ordered InTe0.25Se0.25S0.5 (space group P3m1) was studied in PBE+D3(BJ), where its density equals 5.215 g/cm³, its mean distance to the nearest neighbour equals 2.650 Å, its lattice constant a equals 4.037 Å, its lattice constant c equals 16.46 Å and its mean distance from the In site to its 4 nearest neighbours equals 2.687 Å.